1. CaCeY7Mn7O24 [P1]: r2SCANh net spin moment 0.70 μB/atom
2. monoclinic lead sesquioxide (Pb2O3) [P2_1/c]: HSE06 net spin moment 0.00 μB/atom
3. trigonal CH [P-3m1]: r2SCAN net spin moment 0.00 μB/atom
4. CaScAl3O7 [Cc]: HSE06 net spin moment 0.00 μB/atom
5. orthorhombic ruthenium diboride (RuB2) [Pmmn]: r2SCAN net spin moment 0.00 μB/atom
6. triclinic TlPbHgIn5O16H16F8 [P-1]: HSE06+D3 net spin moment 0.00 μB/atom
7. orthorhombic intermetallic Mg3Ni2 [Cmmm]: r2SCAN net spin moment 0.00 μB/atom
8. monoclinic Ag3SbO4 [P2/c]: r2SCAN net spin moment 0.00 μB/atom
9. monoclinic Sr2CoMoO6 (strontium cobalt molybdenum oxide) [C2/m]: r2SCAN+U net spin moment 0.00 μB/atom
10. Re2GaGe2 [I4/mmm]: optB86b-vdW net spin moment 0.00 μB/atom
11. Ga4SeS3 [P-3m1]: HSE06 net spin moment 0.00 μB/atom
12. AcSb [Fm-3m]: r2SCAN+rVV10 net spin moment 0.00 μB/atom
13. tetragonal V4O5 (vanadium oxide) [I4/m]: HSE06 net spin moment 0.00 μB/atom
14. monoclinic K2BaV2P4O16 [C2/m]: r2SCAN+U (remark: the magnetic order is undecided) net spin moment 0.00 μB/atom
15. monoclinic Y2WMoO6 (yttrium tungsten molybdenum oxide) [P2_1/c]: r2SCAN+U net spin moment 0.00 μB/atom
16. orthorhombic Cs2MgTiO4 (cesium magnesium titanium oxide) [Pca2_1]: r2SCAN+rVV10 net spin moment 0.00 μB/atom
17. tetragonal Ti29N31 (titanium nitride) [P4/mmm]: r2SCAN net spin moment 0.00 μB/atom
18. tetragonal PbSi17O36 [I-4]: r2SCAN net spin moment 0.00 μB/atom
19. Ag3CdO4 [Pm-3n]: r2SCAN net spin moment 0.00 μB/atom
20. PbHg10TcTe4S8 [P1]: r2SCAN+rVV10 net spin moment 0.00 μB/atom
21. monoclinic MgHf4MoN6 (magnesium hafnium molybdenum nitride) [C2/m]: r2SCAN net spin moment 0.00 μB/atom
22. monoclinic Sc5Zr4N10 (scandium zirconium nitride) [C2/m]: r2SCAN+rVV10 net spin moment 0.00 μB/atom
23. monoclinic K2NiC4N4 [P2_1/c]: r2SCANh net spin moment 0.00 μB/atom
24. orthorhombic YCuS2 (yttrium copper sulfide) [Pnma]: r2SCAN+rVV10 net spin moment 0.00 μB/atom
25. rhombohedral Si5O25As6 [R-3]: r2SCAN net spin moment 0.00 μB/atom
26. KSiTe2 [P-421c]: PBEsol net spin moment 0.00 μB/atom
27. rhombohedral K2Na6ThTe6 (potassium sodium thorium telluride) [R-3]: r2SCAN+rVV10 net spin moment 0.00 μB/atom
28. triclinic FrRb11O11C12N12S [P1]: r2SCANh net spin moment 0.00 μB/atom
29. monoclinic Pr12N7F2 [C2/m]: r2SCAN (remark: 4f moments left out) net spin moment 0.14 μB/atom
30. triclinic HfMgGe3O9 [P-1]: r2SCAN net spin moment 0.00 μB/atom
31. SrAl2Te2S2 [R-3m]: r2SCAN net spin moment 0.00 μB/atom
32. orthorhombic Si2OTeF4 [Cmcm]: r2SCAN+rVV10 net spin moment 0.00 μB/atom